Simulation summary

Formula  Space group  System  Functional  Remark  Result  experimental value
ordered Cd0.25Hg0.75S0.5Te0.5  #160  neutral mercury antisite on the cadmium site (Hg_Cd), 32-atom supercell, elemental reference states  r²SCAN  -  formation energy E_f 0.74 eV  -
AgIBr2  #12  -  PBEsol  without LO-TO splitting  highest-frequency Γ mode without LO–TO splitting 167 cm-1  -
ThCr2Si2-type LaCo2Si2  -  -  r²SCAN  -  mean density of states in a window of roughly ±0.4 eV centred on E_F 0.699 states/eV per atom  -
beta-ZnP2  -  boron-for-phosphorus substitution (B_P) (site 4 of 4), 1 of 16 replaced  HSE06  doubtful: it includes the strain energy of another functional's geometry  substitution energy E_sub 2.89 eV  -
CaB2C2  #140  (100) facet, slab thickness = 8.0 Å  HSE06  -  VBM depth below vacuum 5.42 eV  -
Ba7Sb4O  #12  neutral antimony vacancy (V_Sb) (7-fold site), 36-atom supercell, elemental reference states  r2SCAN+rVV10  doubtful: it includes the strain energy of another functional's geometry  formation energy E_f 3.60 eV  -
K2Li2RhO4  #12  selenium-for-oxygen substitution (Se_O) (3-fold site), 1 of 16 replaced  SevenNet-l3i5+D3(BJ) (machine-learned potential)  -  substitution energy E_sub 2.88 eV  -
tetragonal YC2  -  germanium-for-carbon substitution (Ge_C), 1 of 16 replaced  HISS  -  mean density of states in a window of roughly ±0.4 eV centred on E_F 0.219 states/eV per atom  -
LuB2C  #55  (100) facet, slab thickness = 13.3 Å  HSE06  -  mean density of states in a window of roughly ±0.2 eV centred on E_F 0.145 states/eV per atom  -
Ta2Ru3Co3  Pmm2  Fe substituting for Co (site 1 of 2), 1 in 12  r²SCAN  doubtful: the cells may be in different spin or electronic states, so their differences needn't come from the stated change  mean density of states in a window of roughly ±0.4 eV centred on E_F 0.833 states/eV per atom; total spin moment m_s of the cell 20.44 μB  -
SiO2  #36  nitrogen-for-oxygen substitution (N_O) (site 2 of 5), 1 of 16 replaced  HSE06  -  calculated largest energy gap near the Fermi level 3.473 eV; calculated E_gap (HOMO-LUMO) 2.932 eV; total spin moment m_s of the cell 1 μB; maximum spin magnetic moment on a single atom 0.614 μB  undoped SiO2 (amorphous, fused silica): band gap = 9.0 eV (298 K)
HfZrSnSe6  R3  sheet, 1 layer  PBEsol  doubtful: the gap is so narrow that the bands may be crossed or inverted  calculated E_g 0.13 eV  -
CdIn2SnAs2P2  #42  -  PET-OMat-S (machine-learned potential)  -  S-wave velocity of the polycrystalline material 2.338 km/s; Debye characteristic temperature from elastic data 255.4 K  -
Cs2CaCd2Te4  #12  neutral tellurium vacancy (V_Te) (3-fold site), 36 atoms/cell  LDA  -  calculated largest energy gap near the Fermi level 1.103 eV; calculated E_gap (HOMO-LUMO) 1.103 eV  -
Sr3Sc2Cu2O5Se2  #139  sulfur-for-selenium substitution (S_Se), 1 of 4 replaced  r2SCAN+SOC  doubtful: it includes the strain energy of another functional's geometry  substitution energy E_sub -0.23 eV  -
Ni4ZnAl  #12  (100) facet, slab thickness = 15.3 Å  PET-OMat-S (machine-learned potential)  -  surface energy γ 2.11 J/m²  -
CoNi3Al3  #44  (100) facet, slab thickness = 6.6 Å  EAM (force field)  -  surface energy γ 2.26 J/m²  -
MgV4O8  Pm  neutral O vacancy (site 5 of 8), 26-atom cell  HSE06  -  total spin moment m_s of the cell 12 μB; maximum spin magnetic moment on a single atom 1.592 μB  -
YRuO4  #14  -  SCAN+rVV10  -  calculated E_g 0.00 eV  -
NaCl-type InSe  -  -  optB88-vdW  -  bulk modulus B 51 GPa  bulk modulus = 51.2 GPa (rock-salt, high-pressure phase, extrapolated to zero pressure, powder XRD)
Nb2AlC MAX phase  P63/mmc  Ge substituting for Nb, 1 in 16  r²SCAN  -  mean density of states in a window of roughly ±0.4 eV centred on E_F 0.365 states/eV per atom  -
CaAu2  #74  neutral gold vacancy (V_Au), 24-atom host supercell, Ca-rich regime  PBEsol  -  formation energy E_f -0.14 eV  -
K2PbHgCl6  R3  Sr substituting for K (site 2 of 2), 1 in 6  PBEsol  doubtful  calculated largest energy gap near the Fermi level 1.168 eV  -
FeIr2Ni8  #12  -  r²SCAN  -  smallest interatomic separation 2.471 Å  -